{"compound": "Mg3Hf2TaN6", "space_group": "#12", "method": "r2SCAN+SOC", "remark": "doubtful: it includes the strain energy of another functional's geometry", "formation enthalpy [eV atom⁻¹]": -1.52}
{"compound": "Cd3Se2Te", "space_group": "#119", "method": "PET-OMat-S (machine-learned potential)", "B0 [GPa]": 41}
{"compound": "Hf2VS4Se2", "space_group": "C2/m", "system": "sheet, 2 layers", "method": "DFT-LDA", "electronic DOS in a window of about ±0.2 eV centered on the Fermi energy [states/eV per atom]": 0.504, "spin polarization around the Fermi energy [%]": 92.00, "largest single-site spin moment (m_max) [μB]": 1.022}
{"compound": "NiAs-type aluminum monophosphide", "space_group": "#194", "system": "Sn_Al defect, 1-in-36 replacement", "method": "r2SCAN+D3(BJ)", "electronic DOS in a window of about ±0.4 eV centered on the Fermi energy [states/eV per atom]": 0.145}
{"compound": "ordered TaMoSe2.5Te1.5", "space_group": "#156", "system": "P_Te defect (site 1 of 3), 1-in-9 replacement", "method": "MACE-MPA-0 (machine-learned potential)", "remark": "doubtful: it includes the strain energy of another functional's geometry", "substitution energy E_sub [eV]": -0.09}
{"compound": "BaH2TeO2F4", "space_group": "Pmn21", "system": "Bi substituting for Te, 1 in 4", "method": "SCAN+rVV10", "remark": "doubtful: it includes the strain energy of another functional's geometry", "substitution energy E_sub [eV]": 1.20}
{"compound": "Nb2Ru3Ni3Al4", "space_group": "#1", "system": "Nb_Ru^{0} defect (site 1 of 3), simulation box of 36 atoms", "method": "HSE06 hybrid DFT", "electronic DOS in a window of about ±0.4 eV centered on the Fermi energy [states/eV per atom]": 0.323}
{"compound": "ordered MoS1.25Se0.5Te0.25", "space_group": "#6", "system": "two-dimensional crystal, 1L", "method": "r2SCAN+D3(BJ)", "formation enthalpy [eV atom⁻¹]": -0.79}